## Au5Ag4Al (P4/mmm), (110) surface, 8.3 Å film
DFT-LDA results
work function: 4.76 eV